| Compound | Space group | Case | experiment | Method | Calculated band gap [eV] |
|---|---|---|---|---|---|
| ordered Ti0.5Hf0.5Pd3 | P4/mmm, #123 | - | - | SCAN | 0.00 |
| nickel disulfide | Pnnm, #58 | (100)-oriented surface, 18.1 Å thin film | bulk NiS2 (Pa-3): band gap = 0.27 eV | DFT-LDA | 0.00 |
| Mo4Cr | I4/m | (110) surface, 4.9 Å film | - | GGA-PBEsol | 0.00 |
| barium iridate | P63mc, #186 | - | BaIrO3 (9R, C2/m): optical gap = 0.15 eV (single crystal, approximate, gap opening below the 180 K magnetic transition) | r2SCAN+D3(BJ) | 0.00 |
| NpS2 | P4/nmm, #129 | (001)-oriented surface, 22.4 Å thin film | - | HISS | 0.00 |
| K3NaAg2SbBi | Pm | - | - | GGA-PBEsol | 0.83 |
| K2Sn3Te5 | C2/m | - | - | HSE | 0.32 |
| Y6AsN2S2 | C2/m | (110) surface, 5.3 Å film | - | r2SCAN+D3(BJ) | 0.00 |
| ordered InP0.75Sb0.25 | R3m, #160 | - | - | DFT-LDA | 0.00 |
| MnCo5Ga2 | I4/mmm, #139 | (100)-oriented surface, 4.0 Å thin film | - | HISS | 0.00 |
| Ca2CdBi2 | Cmc21 | (010) surface, 17.5 Å film | - | vdW-DF3-opt1 | 0.24 |
| Li2TeF6 | P-31m, #162 | - | - | HSEsol | 5.39 |
| VTlF2 | R-3m, #166 | (11-20)-oriented surface, 6.5 Å thin film | - | HSEsol | 0.00 |
| ordered Hg0.5Zn0.5Se | Pna21, #33 | (100)-oriented surface, 7.2 Å thin film | - | HSE | 1.90 |
| IrGe | Pnma, #62 | (110)-oriented surface, 4.5 Å thin film | bulk IrGe (B13, MnP type, Pnma): band gap = 0 eV (a metal, no gap) | HSE | 0.00 |
| CaMgCu | P4/nmm | (100) surface, 8.5 Å film | - | HSE | 0.00 |